Simulation summary

Within DFT-r2SCAN, Ni at the Σ5 (310)[001] symmetric tilt grain boundary in fcc Cu (substituting on the most open Cu site, one solute atom per 0.81 nm²) (remark: this method missed its lab check) is found to have a segregation energy from a substitutional site in bulk Cu (negative if bound) of 0.22 eV.